When the gas-phase protolysis RhCl(CO)2 + HCOOH → Rh(HCOO)(CO)2 + HCl is calculated with CCSD(T)//ωB97X-D3(BJ) (remark: the same calculation in ωB97M-V missed its lab check on activation energies; its basis overbinds saddles with such heavy atoms, so the barrier is probably too low), the activation enthalpy at 298 K relative to the separated reactants on the singlet surface is -37.4 kJ mol⁻¹.

When an O atom (neighbours Ga at 1.84 Å (which has 3 O), Ga at 1.87 Å (4 O), Zn at 1.94 Å (3 O); 2.91 Å from the defect) at an O vacancy (charge +1; the missing O was bonded to 2 Ga and 2 Zn; nearest metals Ga at 1.9 Å, Zn at 1.9 Å, Zn at 2.5 Å, Zn at 3.0 Å and Ga at 3.1 Å) in amorphous oxide of Ga and Zn in the atomic ratio 1:1 is calculated with DFT-r2SCAN (remark: not checked against measurements; a learned potential made the glass; this form is never the stable one in HSE06), the isotropic ¹⁷O hyperfine constant a_iso is -93.0 MHz, the ¹⁷O hyperfine tensor eigenvalue closest to zero is -85.0 MHz, the principal ¹⁷O HFCC (middle in magnitude) is -85.0 MHz and the principal value of A(¹⁷O) with the largest magnitude is -110 MHz.

We ran rev-vdW-DF2 on the ligand-loss step on Al/Rh-terminated RhAl(110) (Rh(CH₃C(O)CC(CH₃)O)(CO)₂* → Rh(CO)₂* + CH₃C(O)CC(CH₃)O*) (remark: this method puts whole depositions too far uphill) and found that its surface reaction energy ΔE, each adsorbate in its own cell is -0.54 eV.

We ran DFT-r2SCAN on interstitial P in WSi2 (space group I4/mmm) (remark: a host atom left its site as it relaxed) and found that its relaxation volume in a 225-site supercell is 19.8 Å3 and its shortest defect–Si distance is 2.07 Å.

When one Ne atom in amorphous Si₄₆N₃₂C₂₆H₂₈ (SiCN:H, [H] = 21 at.%) (at one cell's lowest site, centred 2.6 Å from the nearest atom of the undisturbed glass, closest contact Ne to H 2.61 Å) is calculated with r²SCAN+rVV10 (remark: not checked against measurements; the glass is a bond-switching model), the solution energy E_sol (gas-phase reference, negative = bound) is -0.15 eV and the vibrational zero-point contribution to the solution energy E_sol is 0.01 eV.

We ran r²SCAN+rVV10 on a slab model of the antipolar orthorhombic Pbca Hf₀.₅Zr₀.₅O₂ (100) surface (free-standing, 6 cation layers) (indexed on a 10.0 × 5.2 × 5.1 Å cell, Hf and Zr in alternate planes, with 1 × (O replaced by 2 F) on each face per 27 Å² cell) (remark: not checked against measurements) and found that its average cation–F bond length for surface F coordinated to 1 cation is 1.91 Å, its average Bader charge q(F) at surface sites with 1 nearest-neighbour cation is -0.69 e, its average bond length of 2-fold coordinated surface F is 2.10 Å, its average Bader charge of surface F_2c is -0.74 e, its average bond length of 2-fold coordinated surface O is 1.97 Å and its average Bader charge of surface O_2c is -1.19 e.

When interstitial C at the coincidence interface of RuAl(110) with Ti(0001) (one solute atom per 1.26 nm², matched at 10:18 surface cells, rotated by 5.3°, Ti strained by -2.2% and -4.2%) is calculated with DFT-PBEsol (remark: the same calculation in r2SCAN missed its lab check; an idealized interface, with no sites tried inside the Ti; a lower, rearranged form isn't counted; the conductor would break within itself first), the change in ideal work of separation per segregant atom, Rice-Wang thermodynamic model, segregant on the RuAl fracture surface (negative if embrittling) is 0.64 eV.

We ran transition-state theory on optB88-vdW//r²SCAN+rVV10 on the reaction Mo(PhEt)2 → C16H19Mo* + H* (by C-H scission, on the surface's metal atoms; Mo(PhEt)2 = bis(ethylbenzene)molybdenum) at a full inhibitor layer of aniline (bound by aniline → C6H6N* + ½ H2; 4.5 per nm²) on pristine (100) surface of TiN (1.78 nm² cell, gas at 10 Pa) (remark: not checked against measurements; a structure isn't fully relaxed; from a constrained structure, not a true saddle; the final products' energy is unknown; with estimated vibrations) and found that its base-10 logarithm of the per-site net rate in s⁻¹ at 150 °C, assuming no competing reactions is -42.5, its base-10 logarithm of the per-site net rate in s⁻¹ at 250 °C, assuming no competing reactions is -34.7 and its base-10 logarithm of the per-site net rate in s⁻¹ at 350 °C, assuming no competing reactions is -29.4.

When gaseous Mo(SiH2Cl)Cl3 is calculated with PBE0-D3(BJ)//ωB97X-D3(BJ) (remark: the singlet is spin-contaminated, so the true gap may be twice this), the E_S − E_T is 35.2 kJ mol⁻¹.

When a Hf atom (bonded to 4 F, and to 3 O of the surface) of intact adsorbed HfF4 on amorphous Al2O3 with 7.2 OH per nm² (coverage 0.90 per nm²) is calculated with r²SCAN ΔSCF on r²SCAN+rVV10 geometries (remark: not checked against measurements; one small patch, and a learned potential made the glass; the surface is metastable, as it has a lower form; a bond of the surface opens; less sure for a transition metal in a compound), the Hf 4f7/2 binding energy shift relative to Hf bonded to 4 F in gas-phase HfF₄ is -3.12 eV, the initial-state Hf 4f7/2 chemical shift referenced to Hf bonded to 4 F atoms in the free HfF₄ molecule is -1.62 eV and the electronic relaxation part of the hafnium 4f7/2 XPS shift, referenced to Hf attached to 4 F in HfF₄ vapour is -1.50 eV.

When C₂H₅ overlayer on Ir(111) (1.03 nm² cell) is calculated with rev-vdW-DF2 (remark: a forced packing, past saturation), the electron work function at a surface coverage of 9.7 nm⁻² is 4.03 eV and the q_Bader per adsorbate (average, 9.7 nm⁻²) is -0.15 e.

We ran LAK on r²SCAN geometries on an O atom (bonded to 2 Ga and 2 Zn at 1.83 to 2.49 Å) in amorphous Ga-Zn oxide (Ga:Zn = 2:1) (defect-free, quenched sample 2) (remark: such values missed their lab check; a learned potential made the glass) and found that its ¹⁷O quadrupolar coupling constant C_Q is -3.75 MHz.